{"formula": "ScPdAuAg", "sg": "I-4m2", "case": "neutral Sc-on-Au antisite, 32-atom cell, from the pure elements", "xc": "r2SCAN+SOC", "remark": "doubtful: it includes the strain energy of another functional's geometry", "formation energy [eV]": 0.79}
{"formula": "BiCaO3", "sg": "P21/c", "xc": "PBEsol", "formation enthalpy [eV per atom]": -1.91}
{"formula": "Ta3W4Mo2", "sg": "P-3m1", "case": "(10-10) surface, 7.8 Å film", "xc": "HSE06", "near-Fermi-level density of states (DOS, window half-width ≈ 0.2 eV) [states/eV per atom]": 0.660}
{"formula": "Fe2O7P2(010)", "sg": "C2/m", "case": "slab thickness = 4.0 Å", "xc": "PBEsol", "highest spin moment of any atom [Bohr magnetons]": 3.217}
{"formula": "Br3CsPd(010)", "sg": "C2/m", "case": "slab thickness = 5.4 Å", "xc": "r²SCAN", "conduction band minimum below the vacuum level [eV]": 4.66}
{"formula": "Ba3O9Sb2Y", "sg": "P-3m1", "case": "neutral barium monovacancy (V_Ba) (site 1 of 2), periodic cell with 30 atoms", "xc": "PBEsol", "near-Fermi-level density of states (DOS, window half-width ≈ 0.4 eV) [states/eV per atom]": 0.049}
{"formula": "PtS", "sg": "P42/mmc", "case": "platinum-site sodium (Na_Pt), on 1 of 16 sublattice sites", "xc": "HSE06", "remark": "doubtful: it includes the strain energy of another functional's geometry", "substitutional energy [eV]": 0.99}
{"formula": "BaZrPd2Sb2", "sg": "P-3m1", "case": "(10-10) surface, 11.8 Å film", "xc": "r2SCAN+SOC", "E_vac − EF [eV]": 4.13}
{"formula": "cubic O3Re", "xc": "SOGGA", "near-Fermi-level density of states (DOS, window half-width ≈ 0.4 eV) [states/eV per atom]": 0.233}
{"formula": "Fr2I6Pt", "case": "(111)-oriented film, thickness ≈ 13 Å, indices referred to the ordered cell, Cs substituted for the outermost Fr", "xc": "mBEEF", "conduction band minimum below the vacuum level [eV]": 4.73}
{"formula": "Li2NiO2", "case": "(0001) film, about 10 Å thick, with Ag for the outermost Li", "xc": "PBEsol", "mean nearest-neighbour (NN) spacing [Å]": 2.051, "vertical height h between the lowest and highest atoms [Å]": 10.21, "substituent–host nearest-neighbor distance in the film [Å]": 2.463}
{"formula": "Br6MgSc2", "sg": "C2/m", "case": "neutral scandium monovacancy (V_Sc), periodic cell with 27 atoms", "xc": "rVV10", "near-Fermi-level density of states (DOS, window half-width ≈ 0.4 eV) [states/eV per atom]": 0.471}
{"formula": "AlFeMnMoV", "sg": "R3m", "case": "aluminum-site indium (In_Al), on 1 of 7 sublattice sites", "xc": "r²SCAN", "near-Fermi-level density of states (DOS, window half-width ≈ 0.4 eV) [states/eV per atom]": 0.582}
{"formula": "TaCo3", "sg": "P63/mmc", "case": "(10-10) surface, 8.8 Å film", "xc": "SOGGA", "E_vac − EF [eV]": 4.45}
{"formula": "L12 Rh3Ti(111)", "case": "slab thickness = 8.8 Å", "xc": "LDA", "E_vac − EF [eV]": 5.07}
{"formula": "BCsH4(001)", "sg": "F-43m", "case": "slab thickness = 14.4 Å", "xc": "HLE16", "E_vac − E_VBM [eV]": 7.63}
{"formula": "N4Ti3V2(001)", "sg": "C2/m", "case": "slab thickness = 12.4 Å", "xc": "PBEsol", "calculated Eg [eV]": 0.00}
{"formula": "CdNbO6Ta", "sg": "Cm", "xc": "PBEsol", "orientationally averaged electronic relative permittivity εr,∞": 4.699, "direction-averaged n(0)": 2.168}
{"formula": "Ge7Nb2SiTi2", "sg": "C2", "xc": "SCAN", "near-Fermi-level density of states (DOS, window half-width ≈ 0.4 eV) [states/eV per atom]": 0.343}
{"formula": "RhPd2Cu9", "sg": "P4/mmm", "case": "Pt substituting for Pd, 1 in 8", "xc": "r²SCAN", "substitutional energy [eV]": -0.24}
{"formula": "AgCuLa2", "sg": "P4/mmm", "xc": "PET-OMAD-S (machine-learned potential)", "bulk elastic modulus [GPa]": 59}
{"formula": "BrClFr5I3", "sg": "Cm", "xc": "r²SCAN", "energy relative to the composition-weighted average of Fr5Br2I3 and Fr5Cl2I3 in their C2/m forms [meV per atom]": 0.300}
{"formula": "HgZnSe2", "sg": "Pmn21", "xc": "Stillinger-Weber (force field)", "Voigt–Reuss–Hill shear modulus [GPa]": 22.98, "E_VRH [GPa]": 61.01, "Poisson's ratio (Voigt–Reuss–Hill average)": 0.328, "vL (polycrystal) [km s⁻¹]": 3.591, "transverse elastic wave velocity in the polycrystal [km s⁻¹]": 1.818, "Debye temperature ΘD from the average sound velocity [K]": 206.6}
{"formula": "CoLa6Rh(11-20)", "sg": "R-3", "case": "slab thickness = 10.1 Å", "xc": "PBEsol", "γ_surf [J/m²]": 0.86}
{"formula": "Ruddlesden–Popper O7Sr3V2", "case": "oxygen-site bromine (Br_O) (site 2 of 3), on 1 of 28 sublattice sites", "xc": "r²SCAN", "d_avg (doped site to nearest atom) [Å]": 2.554}
{"formula": "Ag8Li3", "sg": "C2/m", "xc": "PET-OMAD-S (machine-learned potential)", "bulk elastic modulus [GPa]": 77}
{"formula": "AuGe2LaPd(100)", "sg": "P4/nmm", "case": "slab thickness = 8.8 Å", "xc": "r²SCAN", "near-Fermi-level density of states (DOS, window half-width ≈ 0.2 eV) [states/eV per atom]": 0.617}
{"formula": "PtAu", "sg": "P63/mmc", "case": "(10-10) surface, 7.3 Å film", "xc": "PBEsol", "E_vac − EF [eV]": 5.58}
{"formula": "Co3Nb2Sn(10-10)", "sg": "P63/mmc", "case": "slab thickness = 8.6 Å", "xc": "r2SCAN+rVV10", "γ_surf [J/m²]": 2.96}
{"formula": "Al2In3NP4", "sg": "Cm", "case": "neutral aluminum monovacancy (V_Al) (next to 1 N), 30-atom cell, chemical potentials of the pure elements", "xc": "PBEsol", "formation energy [eV]": 3.33}
{"formula": "HfZr2TiN4", "sg": "P3m1", "case": "neutral N vacancy (next to 3 Hf and 3 Zr), 32-atom cell, from the pure elements", "xc": "r2SCAN-L", "remark": "doubtful: it includes the strain energy of another functional's geometry", "formation energy [eV]": 3.70}
{"formula": "RuRh3", "sg": "Pm-3m", "case": "(111) surface, 8.7 Å film", "xc": "r²SCAN", "remark": "doubtful", "near-Fermi-level density of states (DOS, window half-width ≈ 0.2 eV) [states/eV per atom]": 1.327}